First-principles data

## IrO2 in P42/mnm, I migration by the interstitial mechanism, at the highest saddle for diffusion in three dimensions, I next to 5 O and 2 Ir
r2SCAN results
QTAIM atomic charge q(I): 1.33 e
QTAIM atomic basin volume of I: 15.5 Å^3

## clean (110) surface of molybdenum, I atom (in I3Ti; bonded to Ti, and to 3 Mo of the surface; one of 3 alike) of reacted TiI4 (split into I3Ti (on Mo) and I (on Mo)), surface concentration Γ = 0.89 nm⁻²
r2SCAN on r2SCAN+rVV10 geometries results
remark: other products may be lower
Bader atomic charge q(I) in the electronic ground state: -0.53 e
Q_Bader of I (final state, incl. core-hole charge): -0.15 e
Bader electrons gained by the adsorbate upon core-hole creation (overestimates the charge transfer): 0.72
highest minus lowest initial-state I 3d5/2 core-level shift (CLS) among like atoms: 0.24 eV

## Ir(111), with a quarter layer of O in fcc hollows (2×2), I atom (in I3Ti; bonded to Ti) of reacted TiI4 (split into I3Ti (on Ir and O) and I (on Ir)), coverage 0.98 per nm²
r2SCAN on r2SCAN+rVV10 geometries results
remark: other products may be lower
Bader atomic charge q(I) in the electronic ground state: -0.49 e
Q_Bader of I (final state, incl. core-hole charge): 0.04 e
Bader electrons gained by the adsorbate upon core-hole creation (overestimates the charge transfer): 0.82